According to r2SCAN, the (111) surface of WMo (Cmmm) has a surface energy of 3.28 J/m2. According to r2SCAN, the (310) surface of RbPd4Sb12 (Im-3) has a surface energy of 0.49 J/m2. At the r2SCAN+rVV10 level, the (0001) surface of AgBiP2Se6 (R-3) shows a surface energy of 0.14 J/m2. According to r2SCAN, the (210) surface of CaZn11 (I41/amd) has a surface energy of 1.05 J/m2. At the r2SCAN level, the (10-4) surface of Lu4Hf3O12 (P-1) shows a surface energy of 1.12 J/m2. At the r2SCAN level, the (0001) surface of Nb2Ga4C5 (R-3m) shows a surface energy of 0.46 J/m2. At the r2SCAN+rVV10 level, the (102) surface of cotunnite-type SrH2 (Pnma) shows a surface energy of 0.61 J/m2. At the r2SCAN level, the (102) surface of Cd6In (P4/mmm) shows a surface energy of 0.42 J/m2. According to r2SCAN, the (021) surface of La2Pt4Ga3 (Cmce) has a surface energy of 1.11 J/m2. At the r2SCAN+rVV10 level, the (001) surface of Ag2HgSiTe4 (I-42m) (remark: may be polar) shows a surface energy of 0.87 J/m2. According to r2SCAN, the (100) surface of B2 YMg (Pm-3m) has a surface energy of 1.03 J/m2. At the r2SCAN+rVV10 level, the (100) surface of Ba2Bi3 (Immm) shows a surface energy of 0.58 J/m2. At the r2SCAN level, the (100) surface of MgCuSn (F-43m) shows a surface energy of 1.12 J/m2. According to r2SCAN+rVV10, the (111) surface of cubic Rb3Bi (Fm-3m) (remark: may be polar) has a surface energy of 0.33 J/m2. At the r2SCAN+rVV10 level, the (100) surface of Sr2SnSe4 (Ama2) shows a surface energy of 0.52 J/m2. At the r2SCAN+rVV10 level, the (100) surface of β-PbO (Pbcm) shows a surface energy of 0.19 J/m2.